Relaxed structures from a DFT study of an O vacancy near the interface of ZrO2/SiO2 on Si(001)

They can include metastable forms and reference structures, such as a clean host or a free molecule. Learned potentials proposed many of the starting structures, and made any amorphous part.

A periodic cell (H4O129Si122Zr33, charge -1, net moment 1 μB), relaxed in HSE06:
288
Lattice="10.8885 0 0 0 10.8885 0 1.0815 -0.3679 38.1182" pbc="T T T"
O 3.019 8.268 -0.003
O 2.859 2.726 0.211
Si 4.036 3.851 0.313
O 8.318 8.114 0.263
Si 9.463 9.265 0.293
Si 1.596 1.729 0.446
Si 2.005 7.052 0.382
Si 7.192 6.975 0.516
Si 4.106 9.395 0.461
Si 7.505 1.791 0.585
Si 9.173 3.568 0.647
Si 0.243 8.14 1.565
Si 8.479 0.015 1.738
Si 2.823 0.053 1.652
Si 5.673 2.774 1.68
Si 3.022 5.462 1.735
Si 8.296 5.381 1.822
Si 5.63 8.192 1.778
Si 0.098 2.754 1.884
Si 4.27 1.376 3.007
Si 9.78 6.789 3.017
Si 1.525 9.524 3.025
Si 1.558 4.155 3.091
Si 7.033 9.57 3.075
Si 9.777 1.286 3.22
Si 6.921 4.097 3.185
Si 4.334 6.796 3.152
Si 5.625 0.021 4.41
Si 2.923 2.736 4.4
Si 2.907 8.182 4.41
Si 8.401 8.159 4.392
Si 8.344 2.7 4.463
Si 0.207 5.482 4.461
Si 0.25 10.826 4.518
Si 5.636 5.458 4.558
Si 1.601 1.365 5.809
Si 6.976 1.356 5.807
Si 4.244 4.074 5.829
Si 9.728 4.083 5.797
Si 1.561 6.837 5.804
Si 7.052 6.828 5.825
Si 4.28 9.535 5.787
Si 9.729 9.489 5.821
Si 8.355 -0.012 7.137
Si 2.944 0.009 7.181
Si 0.207 2.718 7.153
Si 5.629 2.72 7.163
Si 8.386 5.44 7.185
Si 2.901 5.464 7.158
Si 11.088 8.149 7.188
Si 5.655 8.181 7.159
Si 4.306 1.368 8.549
Si 9.709 1.352 8.499
Si 1.554 4.105 8.513
Si 6.991 4.072 8.521
Si 4.287 6.8 8.516
Si 1.564 9.519 8.522
Si 7.021 9.535 8.527
Si 9.737 6.796 8.56
Si 5.687 0.011 9.892
Si 11.048 -0.033 9.851
Si 8.338 2.696 9.876
Si 2.945 2.774 9.859
Si 5.64 5.434 9.884
Si 11.09 5.429 9.908
Si 2.944 8.171 9.881
Si 8.359 8.163 9.9
Si 1.551 1.37 11.094
Si 9.673 4.074 11.221
Si 1.578 6.808 11.24
Si 6.981 6.8 11.248
Si 4.35 9.521 11.225
Si 7.017 1.346 11.312
Si 4.308 4.093 11.296
Si 9.697 9.523 11.288
Si 2.962 0.078 12.417
Si 11.045 2.64 12.455
Si 8.329 5.447 12.605
Si 2.957 5.503 12.628
Si 11.098 8.157 12.598
Si 8.319 -0.056 12.718
Si 5.667 2.717 12.682
Si 5.675 8.162 12.661
Si 1.516 4.029 13.726
Si 1.666 9.592 13.75
Si 4.266 1.301 13.954
Si 9.77 1.308 13.952
Si 9.721 6.805 13.961
Si 7.004 4.103 14.059
Si 4.253 6.894 14.079
Si 6.997 9.461 14.181
Si 2.607 2.51 15.088
Si 10.92 5.162 15.092
Si 0.552 0.164 15.168
Si 8.708 2.94 15.23
Si 3.274 8.757 15.225
Si 5.085 10.383 15.25
Si 5.847 5.74 15.359
Si 8.237 7.834 15.507
O 1.553 1.375 15.602
O 9.825 4.063 15.675
O 7.052 6.755 15.777
H 0.816 5.781 16.18
O 3.011 3.336 16.421
O 8.163 2.171 16.561
O 11.194 10.219 16.555
H 5.358 -0.08 16.651
O 2.482 8.633 16.68
O 5.139 5.373 16.772
O 8.897 8.082 16.991
Si 1.282 9.345 17.537
O 6.457 3.495 17.948
Si 2.559 3.386 17.979
O 10.023 5.92 18.032
Si 7.86 2.694 18.071
O 1.052 4.007 18.106
Si 5.314 4.613 18.185
Si 9.784 7.507 18.245
O 11.228 8.233 18.22
O 9.216 3.486 18.504
O 2.605 1.894 18.558
O 3.814 4.181 18.651
Si 10.485 4.504 18.698
O 1.964 10.257 18.672
O 7.508 1.488 19.053
O 5.937 5.527 19.358
Si 2.041 0.744 19.528
O 9.048 7.771 19.68
O 11.428 1.207 19.938
O 6.649 10.089 20.059
O 10.698 4.724 20.265
Si 7.533 0.537 20.358
O 9.121 0.222 20.571
O 2.95 0.58 20.838
Si 6.376 5.169 20.886
O 7.816 4.498 21.124
Si 10.402 0.994 21.151
Si 9.21 7.988 21.294
Zr 5.958 8.793 21.386
O 5.277 4.141 21.517
O 6.379 6.632 21.583
O 7.057 1.21 21.735
O 4.102 8.182 21.656
O 10.38 8.939 21.697
O 3.234 5.733 21.756
Zr 9.699 4.436 21.899
O 10.048 2.385 21.954
O 9.327 6.564 22.11
O 7.866 8.55 22.088
O 2.837 3.147 22.209
O 1.564 7.688 22.244
Si 3.886 4.356 22.279
O 11.108 0.271 22.421
Si 3.053 7.203 22.395
O 5.407 10.215 22.71
Zr 3.116 1.026 22.764
O 11.273 4.771 23.212
Zr 0.733 9.213 23.223
Zr 7.588 6.661 23.415
O 2.648 9.96 23.365
O 4.813 1.849 23.622
Zr 6.591 0.843 23.65
O 1.631 1.796 23.835
O 3.869 4.561 23.934
O 6.462 5.047 23.948
O 8.853 4.875 23.991
O 3.423 7.246 24.045
Zr 10.444 1.526 24.081
O 8.443 1.986 24.099
O 5.905 7.658 24.116
Zr 1.85 3.821 24.243
Zr 4.462 9.257 24.352
Zr 10.437 6.022 24.793
O 11.476 7.848 24.783
O 8.771 7.445 24.855
O 10.637 10.606 24.877
Zr 7.497 3.636 25.136
Zr 5.026 5.964 25.093
O 6.274 10.178 25.073
O 3.778 0.252 25.306
O 11.01 3.054 25.356
O 6.517 1.817 25.508
O 1.398 5.487 25.492
Zr 4.512 2.228 25.795
O 2.691 3.05 25.994
O 5.58 4.075 26.097
O 3.658 8.689 26.148
Zr 2.107 7.302 26.173
O 6.7 6.35 26.444
O 3.728 6.021 26.619
O 9.864 5.987 26.687
O 8.558 9.69 26.778
Zr 8.388 7.583 26.887
Zr 10.498 10.396 26.948
O 7.993 3.774 27.031
Zr 6.652 10.551 27.036
O 1.535 0.773 27.088
O 1.304 9.138 27.067
Zr 3.12 10.424 27.126
O 9.963 1.446 27.174
Zr 0.97 2.691 27.271
O 4.698 1.118 27.508
Zr 6.525 4.978 28
O 10.059 7.918 28.142
O 1.873 6.841 28.201
O 7.257 1.172 28.3
O 10.403 3.91 28.337
Zr 8.877 2.486 28.512
O 2.258 3.77 28.466
Zr 3.404 5.469 28.636
O 4.921 3.826 28.67
O 8.103 6.168 28.658
Zr 10.035 5.865 28.868
O 5.214 6.514 28.924
O 10.627 10.334 29.043
O 2.84 9.663 29.11
Zr 0.869 8.529 29.157
Zr 5.605 1.946 29.326
Zr 5.741 8.431 29.454
O 0.89 1.895 29.57
O 7.305 3.481 29.55
O 5.431 -0.262 29.813
O 3.731 1.582 30.07
O 11.079 6.965 30.295
O 9.228 1.868 30.425
Zr 2.335 3.001 30.371
O 2.87 5.15 30.524
O 7.361 8.317 30.461
Zr 3.655 10.446 30.719
Zr 10.877 0.502 30.757
O 9.57 4.644 30.961
O 4.513 8.601 31.114
O 0.9 9.394 31.075
O 5.858 2.543 31.433
Zr 7.926 3.266 31.541
O 1.947 0.899 31.803
O 1.082 3.732 31.884
Si 7.697 8.479 32.031
O 3.531 3.449 32.242
Si 10.597 4.529 32.185
O 7.105 4.962 32.271
O 9.162 7.932 32.31
Zr 11.144 7.916 32.314
O 2.44 7.263 32.423
O 9.881 0.131 32.48
O 7.452 10.014 32.466
Zr 2.534 5.236 32.627
Si 4.839 2.646 32.691
O 7.835 1.764 32.831
O 11.236 5.865 32.816
O 6.549 7.631 32.891
O 3.208 9.89 32.919
Si 8.403 0.288 33.099
O 4.247 1.175 33.078
O 4.771 6 33.149
Zr 4.094 8.014 33.125
Si 2.739 0.523 33.183
O 9.822 3.627 33.322
Si 6.416 5.996 33.26
O 5.43 3.336 34.054
O 11.174 8.739 34.138
O 1.924 0.829 34.512
O 2.449 5.258 34.598
O 8.242 0.09 34.725
O 7.208 5.897 34.691
Si 10.006 3.462 34.959
O 3.443 7.665 35.011
O 11.527 2.918 35.344
O 8.826 2.51 35.485
O 9.625 4.919 35.542
O 9.277 7.475 35.472
O 3.496 2.552 35.57
Si 5.119 2.813 35.57
Si 2.471 6.505 35.618
Si 10.766 8.155 35.567
Si 7.823 1.26 35.748
O 6.215 1.6 35.729
Si 1.967 1.974 35.658
Si 8.485 6.081 35.677
O 11.857 7.027 35.946
O 5.439 3.8 36.839
O 10.799 9.227 36.826
O 1.883 1.258 37.117
O 2.891 5.919 37.087
O 7.843 6.028 37.175
O 8.153 0.788 37.257
H 10.747 3.63 37.446
H 5.839 9.602 37.374

A periodic cell (H4O129Si122Zr33, charge -2), relaxed in HSE06:
288
Lattice="10.8885 0 0 0 10.8885 0 1.0815 -0.3679 38.1182" pbc="T T T"
O 3.019 8.267 0.001
O 2.855 2.726 0.197
O 8.316 8.109 0.247
Si 4.031 3.85 0.332
Si 9.457 9.264 0.311
Si 2.002 7.056 0.404
Si 1.594 1.73 0.465
Si 7.189 6.977 0.534
Si 4.103 9.393 0.484
Si 7.499 1.79 0.61
Si 9.166 3.564 0.672
Si 0.238 8.142 1.583
Si 2.819 0.053 1.67
Si 5.666 2.775 1.699
Si 8.473 0.012 1.756
Si 8.29 5.383 1.838
Si 3.017 5.462 1.752
Si 5.629 8.19 1.798
Si 0.096 2.752 1.901
Si 4.264 1.377 3.027
Si 9.775 6.789 3.035
Si 1.519 9.526 3.043
Si 1.554 4.155 3.111
Si 7.03 9.568 3.097
Si 9.774 1.283 3.238
Si 6.913 4.1 3.203
Si 4.33 6.795 3.172
Si 5.621 0.022 4.423
Si 2.918 2.737 4.415
Si 2.902 8.184 4.419
Si 8.399 8.158 4.408
Si 8.339 2.7 4.468
Si 0.202 5.484 4.475
Si 0.247 10.826 4.534
Si 5.63 5.46 4.574
Si 1.598 1.365 5.823
Si 6.974 1.359 5.817
Si 4.24 4.072 5.844
Si 9.721 4.082 5.806
Si 1.559 6.84 5.815
Si 7.049 6.828 5.84
Si 4.274 9.535 5.798
Si 9.728 9.486 5.836
Si 8.353 -0.011 7.136
Si 2.942 0.009 7.185
Si 5.627 2.719 7.164
Si 11.09 2.72 7.153
Si 8.383 5.438 7.186
Si 2.898 5.466 7.159
Si 11.087 8.148 7.192
Si 5.65 8.183 7.16
Si 9.704 1.354 8.498
Si 1.549 4.107 8.511
Si 6.989 4.072 8.521
Si 4.282 6.802 8.515
Si 1.563 9.518 8.525
Si 7.019 9.537 8.524
Si 4.304 1.368 8.55
Si 9.734 6.795 8.561
Si 11.043 -0.031 9.837
Si 2.942 2.777 9.843
Si 5.685 0.01 9.882
Si 8.336 2.698 9.864
Si 5.636 5.435 9.871
Si 11.087 5.43 9.898
Si 2.944 8.171 9.872
Si 8.356 8.165 9.886
Si 1.548 1.371 11.077
Si 9.671 4.075 11.209
Si 1.576 6.809 11.229
Si 6.979 6.801 11.231
Si 4.352 9.518 11.216
Si 7.017 1.346 11.299
Si 4.305 4.093 11.281
Si 9.693 9.526 11.273
Si 2.961 0.08 12.39
Si 11.043 2.64 12.43
Si 2.957 5.502 12.609
Si 8.328 5.451 12.58
Si 5.675 8.158 12.642
Si 11.094 8.161 12.577
Si 8.318 -0.056 12.699
Si 5.664 2.719 12.659
Si 1.512 4.028 13.704
Si 1.665 9.597 13.727
Si 4.261 1.305 13.929
Si 9.77 1.311 13.931
Si 9.717 6.808 13.941
Si 7.004 4.105 14.033
Si 4.253 6.893 14.062
Si 6.998 9.46 14.161
Si 0.553 0.17 15.142
Si 2.603 2.51 15.063
Si 10.915 5.162 15.064
Si 8.708 2.947 15.202
Si 3.274 8.759 15.196
Si 5.081 10.384 15.218
Si 5.852 5.74 15.336
Si 8.235 7.833 15.487
O 1.552 1.378 15.598
O 9.822 4.068 15.67
O 7.052 6.754 15.776
H 0.805 5.781 16.159
O 3.014 3.333 16.404
O 8.161 2.183 16.542
O 11.192 10.225 16.538
H 5.35 -0.081 16.623
O 2.484 8.635 16.662
O 5.159 5.357 16.76
O 8.892 8.079 16.986
Si 1.282 9.347 17.507
Si 2.564 3.387 17.956
O 6.459 3.479 17.978
O 10.027 5.923 18.041
Si 7.871 2.688 18.053
O 1.058 4.009 18.104
Si 5.319 4.607 18.173
Si 9.787 7.513 18.23
O 11.23 8.241 18.209
O 2.606 1.898 18.549
O 9.221 3.484 18.501
O 3.817 4.178 18.64
Si 10.49 4.502 18.684
O 1.96 10.255 18.657
O 7.547 1.469 19.036
O 5.933 5.524 19.355
Si 2.039 0.742 19.503
O 9.065 7.778 19.681
O 11.428 1.205 19.93
O 6.66 10.083 20.05
Si 7.547 0.531 20.345
O 10.698 4.708 20.26
O 9.129 0.206 20.591
O 2.948 0.578 20.821
Si 6.372 5.162 20.879
Si 10.414 0.986 21.149
O 7.813 4.492 21.129
Si 9.213 7.981 21.294
Zr 5.96 8.786 21.367
O 5.274 4.134 21.516
O 6.374 6.62 21.587
O 4.103 8.173 21.621
O 7.056 1.211 21.716
O 10.37 8.934 21.733
O 3.228 5.73 21.751
Zr 9.7 4.429 21.886
O 10.053 2.374 21.959
O 9.332 6.554 22.109
O 7.862 8.533 22.083
O 2.832 3.146 22.205
O 1.573 7.696 22.242
Si 3.882 4.354 22.273
O 11.139 0.27 22.416
Si 3.062 7.205 22.383
Zr 3.111 1.023 22.739
O 5.412 10.201 22.695
O 11.27 4.758 23.213
Zr 0.746 9.213 23.23
Zr 7.587 6.65 23.41
O 2.667 9.966 23.374
Zr 6.588 0.841 23.627
O 4.808 1.836 23.62
O 1.641 1.79 23.841
O 3.867 4.559 23.929
O 8.851 4.87 24
O 6.461 5.035 23.952
O 3.438 7.246 24.03
Zr 10.45 1.526 24.075
O 8.442 1.984 24.098
O 5.914 7.646 24.129
Zr 1.853 3.814 24.242
Zr 4.481 9.258 24.365
Zr 10.438 6.018 24.786
O 11.482 7.847 24.788
O 8.773 7.44 24.854
O 10.643 10.609 24.881
O 6.318 10.167 25.039
Zr 7.497 3.627 25.14
Zr 5.026 5.957 25.092
O 3.821 0.23 25.336
O 11.014 3.041 25.359
O 6.52 1.788 25.521
O 1.399 5.48 25.486
Zr 4.513 2.217 25.804
O 2.694 3.044 25.996
O 5.581 4.062 26.096
O 3.655 8.67 26.148
Zr 2.105 7.291 26.18
O 6.706 6.341 26.449
O 3.727 6.01 26.618
O 9.873 5.985 26.685
O 8.561 9.697 26.785
Zr 8.398 7.572 26.885
O 7.994 3.769 27.035
Zr 10.517 10.398 26.956
Zr 6.697 10.592 26.985
O 1.549 0.766 27.1
O 1.314 9.133 27.078
Zr 3.137 10.404 27.14
O 9.973 1.443 27.189
Zr 0.98 2.684 27.277
O 4.711 1.125 27.525
Zr 6.532 4.98 28.008
O 10.065 7.919 28.141
O 1.871 6.833 28.204
O 7.27 1.172 28.299
O 10.412 3.912 28.338
Zr 8.886 2.492 28.524
O 2.264 3.77 28.469
Zr 3.414 5.47 28.645
O 4.927 3.842 28.684
O 8.116 6.16 28.661
Zr 10.048 5.866 28.871
O 5.213 6.538 28.919
O 10.636 10.331 29.049
O 2.865 9.647 29.122
Zr 0.877 8.527 29.167
Zr 5.606 1.939 29.337
Zr 5.711 8.469 29.441
O 0.889 1.898 29.576
O 7.309 3.478 29.556
O 5.429 -0.232 29.858
O 3.722 1.591 30.073
O 11.086 6.966 30.296
O 9.231 1.867 30.431
Zr 2.331 3.01 30.379
O 7.337 8.343 30.444
O 2.868 5.154 30.527
Zr 3.646 10.461 30.744
Zr 10.878 0.504 30.767
O 9.573 4.646 30.962
O 4.512 8.615 31.125
O 0.908 9.397 31.081
O 5.854 2.553 31.441
Zr 7.924 3.271 31.553
O 1.94 0.904 31.814
O 1.079 3.738 31.893
Si 7.688 8.487 32.013
O 3.529 3.457 32.247
Si 10.593 4.534 32.194
O 7.104 4.967 32.275
O 9.159 7.941 32.275
Zr 11.14 7.924 32.328
O 2.438 7.268 32.428
O 9.879 0.132 32.486
O 7.452 10.017 32.468
Zr 2.532 5.242 32.641
Si 4.835 2.653 32.702
O 7.834 1.763 32.828
O 11.23 5.873 32.821
O 6.552 7.633 32.882
O 3.199 9.896 32.93
Si 8.401 0.289 33.108
O 4.24 1.177 33.072
Zr 4.091 8.018 33.137
Si 2.731 0.529 33.198
O 4.772 6.007 33.153
O 9.816 3.633 33.327
Si 6.417 6.003 33.265
O 5.426 3.337 34.063
O 11.154 8.748 34.142
O 1.915 0.833 34.524
O 2.452 5.268 34.604
O 8.236 0.095 34.732
O 7.204 5.905 34.695
Si 10 3.467 34.971
O 3.438 7.67 35.013
O 11.523 2.923 35.344
O 8.818 2.512 35.48
O 9.616 4.926 35.542
O 9.268 7.479 35.468
O 3.491 2.556 35.564
Si 5.115 2.816 35.587
Si 2.467 6.512 35.633
Si 10.755 8.163 35.58
O 6.21 1.599 35.729
Si 1.962 1.978 35.676
Si 8.477 6.087 35.693
Si 7.819 1.262 35.766
O 11.848 7.03 35.929
O 5.436 3.801 36.849
O 10.797 9.228 36.836
O 1.88 1.261 37.128
O 2.881 5.93 37.097
O 7.835 6.032 37.184
O 8.153 0.795 37.267
H 5.836 9.601 37.395
H 10.725 3.616 37.459
